First-principles data

formula; space group; system; method; result
Al2AsBi; #122; -; GGA-PBEsol; "lowest optical-branch frequency at the BZ center (negative for an imaginary mode) 52.49 cm-1; average lattice thermal conductivity at 300 K 13.90 W/mK; phonon thermal conductivity perpendicular to the c-axis at 300 K 14.57 W/mK; κ_L along the c axis at 300 K 12.57 W/mK; isotropic average of the lattice thermal conductivity tensor at 300 K in the absence of isotopic disorder 13.90 W/mK"
Cu2SnTe3; #44; +2% biaxial strain in the (010) plane; AM05; mean density of states in a window of roughly ±0.2 eV centred on E_F 0.161 states/eV per atom